Calculated properties

Ta2V2AuC3 (tantalum vanadium gold carbide) [P63/mmc, No. 194] by DFT (r2SCAN) => integrated solar absorptance A_sol of an optically flat surface 41 %, visible light transmission (VLT) at 10 nm film thickness 21 %, plasmonic FOM (−Re ε/Im ε) at 633 nm 0.06, R(633 nm) 58 %, imaginary part of the interband dielectric function averaged over 800–2500 nm 48.0, spectrally averaged (700–1350 nm) volume-normalised absorption of a small nanosphere in water 3.6 μm² per μm³
ThFe2Ge2 (thorium iron germanide) [I4/mmm, No. 139] by DFT (r2SCAN) => integrated solar absorptance A_sol of an optically flat surface 48 %, visible light transmission (VLT) at 200 nm film thickness 0.00 %, plasmonic FOM (−Re ε/Im ε) at 555 nm 0.00, R(555 nm) 48 %
antiperovskite Mn3RhN [Pm-3m] by DFT (r2SCAN) => integrated solar absorptance A_sol of an optically flat surface 43 %, visible light transmission (VLT) at 10 nm film thickness 24 %, plasmonic FOM (−Re ε/Im ε) at 633 nm 0.00, R(633 nm) 52 %, imaginary part of the interband dielectric function averaged over 800–2500 nm 35.1, spectrally averaged (700–1350 nm) volume-normalised absorption of a small nanosphere in water 5.3 μm² per μm³
Sm-Zr-Sn compound SmZrSn [P4/nmm, No. 129] by DFT (r2SCAN) => integrated solar absorptance A_sol of an optically flat surface 51 %, visible light transmission (VLT) at 200 nm film thickness 0.00 %, plasmonic FOM (−Re ε/Im ε) at 555 nm 0.00, R(555 nm) 50 %